{"formula": "Pt(111), with a quarter layer of O in fcc hollows (2×2)", "case": "recoil ejection of O from the surface, PKA: outermost O with 3 O–Pt bonds to the surface, E_PKA = 4.428 eV, direction: outward normal, cell: 1.07 nm², temperature: 0 K, one trajectory", "xc": "r²SCAN molecular dynamics", "maximum attractive force on the departing O atom [eV/Å]": 4.18, "height of the O atom above its initial position when the force peaks [Å]": 0.71, "angle between the flight direction and the surface normal as the O comes clear [deg]": 5, "lateral KE of the ejected O as it comes clear [eV]": 0.00, "total kinetic energy of the slab atoms at the moment the O comes clear [eV]": 0.28, "largest displacement of any substrate atom when the oxygen atom breaks free of the surface [Å]": 0.14}
{"formula": "zinc-blende GaP", "sg": "F-43m, cubic", "case": "Cd_Ga-V_Ga, energetically preferred configuration in each charge state", "xc": "DFT (r2SCAN)", "remark": "the pair may not be bound; not checked against measurements", "defect relaxation volume in charge state -4 at E_F = E_VBM [Å³]": -1.7, "ΔV_rel (q = -4, E_F = E_C) [Å³]": 10.6, "min. slope of formation energy vs. (001) biaxial tensile strain across orientational variants of the defect, q = -4, E_F = VBM [meV/%]": 4, "(dE_f/dε_∥)_max over orientations, (001) biaxial strain, tension positive, q = -4, E_F = E_VBM [meV/%]": 25, "lowest slope of formation energy vs. tensile strain among defect orientations, uniaxial stress along [110], charge -4, Fermi level at the valence band maximum [meV/%]": 0, "upper limit over orientations of the formation energy vs. tensile strain slope, uniaxial stress along [110], charge -4, Fermi energy at the valence band edge [meV/%]": 16}
{"formula": "wurtzite AlN", "case": "Ti_Al-Y_Al, charge 0, spin 1/2, about Cs symmetry, nucleus: Al with 4 N at 1.87 to 1.91 Å, 2.95 Å from the atom with the most spin, mean of 2 alike", "xc": "DD-PBE0 on HSE06 geometries", "quadrupole coupling constant C_Q(²⁷Al) [MHz]": -2.73, "N↑ − N↓ in the atom's Voronoi cell [electrons]": 0.003}
{"formula": "pristine (110) facet of Ta", "case": "ordered monolayer of the alkyne C8H6 (R-C≡CH → RCC* + ½ H2, R = phenyl), 3.72 × 10¹⁴ molecules/cm², 2 per cell", "xc": "BEEF-vdW on rev-vdW-DF2 geometries", "remark": "not checked against measurements", "grafting energy per molecule from the vapour onto the ungrafted surface (favourable when negative) [eV]": -3.79, "work function Φ of the uncoated substrate [eV]": 5.01}
{"formula": "hydroxylated monoclinic HfO2(-111), with 2.3 terminal OH and 2.3 bridging OH per nm²", "case": "band of the scissor of CH2 bonded to C and Ga (2 modes per cell) at the reacting site after the step O-H* + GaEt3 → O-GaEt2* + C2H6, 1.3 nm² cell", "xc": "r²SCAN+rVV10", "remark": "not checked against measurements; the product may have lower forms", "surface-normal component of the infrared intensity per cell [km/mol]": 2.1}
{"formula": "the first transition state in the aqueous cleavage of the Sn-O bond of Sn(OH)-OSnOH (a cluster model of SnO) by H2O2 (keeping its O-O bond)", "case": "3 further explicit waters, etchant at 1 mol/L, a path on which the metal first binds the new group; at this point: Sn-O forms, Sn-O breaks and H transfer", "xc": "ωB97M-V/SMD//B3LYP-D4", "bond order (Wiberg) of the Sn–O linkage to the departing fragment": 0.45, "IAO charge on the central Sn atom [e]": 1.09, "q_IAO(leaving O) [e]": -0.86, "WBI of the forming Sn–O bond": 0.26}
{"formula": "In-Zn-O in the amorphous phase (In:Zn at. ratio 5:1)", "case": "O atom (bonded to 3 In and 1 Zn; 1.63 Å from the defect) at an O vacancy holding two H (charge 0; as two H on metals; the missing O was bonded to 3 In; nearest metals In at 1.8 Å, In at 2.3 Å, In at 2.4 Å, In at 3.1 Å and In at 3.3 Å)", "xc": "DFT (r2SCAN)", "remark": "not checked against measurements; a learned potential made the glass; with the core hole its sign may differ", "ΔE_B(O 1s, initial state) with respect to the pristine-film O average [eV]": 0.63, "initial-state contribution to the O 1s binding energy shift, referenced to the same atom with no defect present [eV]": 0.19}
{"formula": "α-cristobalite SiO2(101) slab bearing 4.9 single silanols (≡Si-OH) per square nanometer of surface", "case": "band of the Mo-O stretch of O bonded to Mo and Si (mixed with the Si-O stretch of O bonded to Mo and Si; one mode per cell) at the reacting site after the step O-MoCl4* + SiH4 → O-MoHCl3* + SiH3Cl (earlier: MoCl5 binds at O-H and loses Cl as HCl), cell area 1.6 nm²", "xc": "DFT (PBEsol)", "remark": "such values missed their lab check in r2SCAN+rVV10; the product may have lower forms", "harmonic frequency [cm⁻¹]": 997}
{"formula": "tantalum boride (TaB2)", "sg": "P6/mmm, hexagonal", "case": "La_Ta defect", "xc": "DFT (r2SCAN)", "remark": "not checked against measurements; the ideal crystal is unstable in this method", "dissolution energy of La with elemental bulk La and Ta as reference states [eV]": 3.68}
{"formula": "otherwise H-passivated Ge(110) surface", "case": "reaction GeH3SiH3(g) → GeH2SiH3* + H* (dissociative adsorption) at two bonded surface atoms (bare Ge and bare Ge), 1.36 nm² surface cell", "xc": "r²SCAN+rVV10", "length of the newly formed Ge-Ge bond in the product [Å]": 2.45, "length of the newly formed H-Ge bond in the product [Å]": 1.54}
{"formula": "reaction Si3H8* → SiH3SiH2SiH2* + H* on Si-terminated tetragonal MoSi2(112) precovered with 3.6 (Cp) per nm²", "case": "surface cell area 1.65 nm²", "xc": "rev-vdW-DF2", "remark": "not checked against measurements; the layer rearranges into a higher form than its reference, and a lower one may exist; the search may have missed a lower arrangement of the layer", "ΔE_r (each adsorbed species calculated separately) [eV]": -0.04}
{"formula": "chlorinated rutile TiO2(110), with 2.6 terminal Cl and 2.6 bridging Cl per nm²", "case": "O atom (bonded to Ru, and to Ti of the surface; one of 2 alike) of intact adsorbed RuO4, coverage 0.87 per nm²", "xc": "r²SCAN ΔSCF on r²SCAN+rVV10 geometries", "remark": "its lab check passed, but had no case like this; less sure, as electrons probably drifted into a level that the hole pulls down", "O 1s binding energy (referenced to the vacuum level of the adsorbate-free surface, calibrated to one measured line) [eV]": 538.11, "ΔE_B(O 1s) relative to the substrate line [eV]": 1.53, "final-state contribution to the O 1s core-level shift relative to the substrate peak [eV]": -0.61}
{"formula": "Al replacing Zn near the interface of an amorphous Al2O3 layer on amorphous InGaZn4O7", "case": "within a-InGaZn4O7, 3.8 Å beyond interface 2, first shell of 5 O", "xc": "hybrid DFT (HSE06)", "remark": "one site in one model; shallow levels aren't counted", "lowest-formation-energy charge state across the whole amorphous InGaZn4O7 band gap [e]": 1}
{"formula": "amorphous oxide with a metal composition of In:Ga:Zn = 1:1:2", "case": "Ga atom (neighbours O at 1.87, 1.94, 1.95, 1.96 and 2.06 Å; nearest metal Ga at 2.77 Å), no defects, quench #8", "xc": "r²SCAN ΔSCF", "remark": "not checked against measurements; a learned potential made the glass", "Ga 2p binding energy relative to the average for gallium in the defect-free film [eV]": -0.02}
{"formula": "interstitial H near the interface of HfO2/SiO2 on Si(001)", "case": "1.3 Å into the amorphous SiO2 from interface 1, the upper (001) face of Si against SiO2, bonded to 1 Si at charge +1, bonded to 1 Si at charge -1", "xc": "DFT (r2SCAN)", "remark": "one site in one model; shallow levels aren't counted; its rebonding leaves an atom further out short of a bond", "stable charge state q for E_F = E_V (Si) [e]": 1, "stable charge state with the Fermi level at the conduction band minimum of Si [e]": -1}
{"formula": "pristine (111) facet of Rh", "case": "ordered monolayer of the carboxylic acid C12H22O2 (R-COOH → RCOO* + ½ H2, R = undec-10-enyl), 4.02 × 10¹⁴ molecules/cm², 1 per cell", "xc": "rev-vdW-DF2", "remark": "this kind of calculation missed its lab check; such tilts were far too large", "θ_tilt of the chains (vs surface normal) [deg]": 45}